WC gives In6Pd4Sr [I-42m] (remark: doubtful: it includes the strain energy of another functional's geometry) a formation energy of -0.50 eV/atom.
DFT (PBEsol) predicts that BeHg2S3 [Cmc21] has a formation energy of -0.47 eV/atom.
r2SCAN meta-GGA gives YNiAu [P21/c] a formation energy of -0.63 eV/atom.
r2SCAN+D3(BJ) predicts that Ba3O4Pb [Amm2] has a formation energy of -2.51 eV/atom.
r2SCAN meta-GGA gives Ag3Au2 [C2/m] a formation energy of -0.07 eV/atom.
GAM predicts that H4NiRb2 [I4/mmm] has a formation energy of -0.05 eV/atom.
HSE06 hybrid DFT predicts that Cl4HgK2 [C2/m] has a formation energy of -1.47 eV/atom.
r2SCAN+D3(BJ) gives a sheet of HfTe [P4/nmm] (1L) a formation energy of -0.68 eV/atom.
HSE06 hybrid DFT gives Co5Pd3 [P3m1] (remark: doubtful: it includes the strain energy of another functional's geometry) a formation energy of -0.12 eV/atom.
r2SCAN meta-GGA predicts that Al6CuNiPt2 [Cm] has a formation energy of -0.77 eV/atom.
r2SCAN+SOC predicts that Ta2WAl [P4/mmm] has a formation energy of -0.16 eV/atom.
DFT-LDA predicts that ordered Ag2HgSnSe1.5S2.5 [P1] (remark: doubtful: it includes the strain energy of another functional's geometry) has a formation energy of -0.26 eV/atom.